{"compound": "HfZrSe4", "system": "2D slab, +2.4% in-plane uniaxial strain perpendicular to the shortest lattice vector, other dimensions fixed", "method": "PBE", "hole eff. mass (directional harmonic avg.) [mₑ]": 0.171}
{"compound": "Sc3GaN4", "space_group": "R-3m", "system": "+0.75% uniaxial strain along [11-20]", "method": "PBEsol", "elastic strain energy [meV per atom]": 0.586, "σ (uniaxial, tension positive) [GPa]": 2.459}
{"compound": "zirconium nitride fluoride (ZrNF)", "space_group": "#131", "method": "revPBE", "E − E(F-43m ordering) [meV per atom]": 276.3}
{"compound": "TaNb3C2N2", "space_group": "#8", "system": "uniaxially strained by -1% along [010]", "method": "LDA", "maximum distance from C to its first-shell neighbors [angstrom]": 2.158, "average transverse strain [%]": 0.384}
{"compound": "In2AlGaO6", "space_group": "#146", "method": "GLLB-SC", "effective mass of electrons [mₑ]": 0.29}
{"compound": "Mn2Fe2PdNi3", "space_group": "#47", "method": "PBE", "total magnetic moment per atom [μB/atom]": 1.85}
{"compound": "AgAl3", "space_group": "#221", "method": "PBE", "ρ [g cm⁻³]": 4.625, "⟨d_NN⟩ [angstrom]": 2.883, "cell length a [angstrom]": 4.077, "minimum nearest-neighbour distance for Ag [angstrom]": 2.883}
{"compound": "Al3As2Sb", "space_group": "#44", "method": "PET-MAD-S 1.6+D3(BJ) (machine-learned potential)", "softest optical mode frequency at q = 0 (negative if unstable) [1/cm]": 76.95}
{"compound": "antifluorite sodium monosulfide", "system": "biaxially strained by -1.6% in the (001) plane", "method": "LDA", "elastic strain energy [meV per atom]": 2.477, "mean biaxial stress (tension positive) [GPa]": -1.121}
{"compound": "RbGaTe2", "space_group": "#194", "method": "MACE-MPA-0 (machine-learned potential)", "volume per atom [Å³/atom]": 32.8}
{"compound": "InYAl2N4", "space_group": "#6", "method": "mBJ", "effective mass of electrons [mₑ]": 0.29}
{"compound": "CoNi2Ge6", "space_group": "#139", "system": "biaxially strained by -0.5% in the (001) plane", "method": "MACE-MPA-0 (machine-learned potential)", "elastic strain energy [meV per atom]": 0.456, "mean biaxial stress (tension positive) [GPa]": -0.937}
{"compound": "Zn2SSe", "space_group": "#46", "method": "PBE", "E − E(R3m ordering) [meV per atom]": -1.238}
{"compound": "VPt2Se6", "space_group": "#12", "method": "PBE+D3(BJ)", "volume per atom [Å³/atom]": 20.0}
{"compound": "1T-hafnium(IV) selenide", "system": "under 1 GPa", "method": "PET-OMat-S+D3(BJ) (machine-learned potential)", "softest optical mode frequency at q = 0 (negative if unstable) [1/cm]": 91.36}
{"compound": "Pb2BiTaO6", "space_group": "P4/mmm", "method": "SevenNet-0 (machine-learned potential)", "volume per atom [Å³/atom]": 15.7}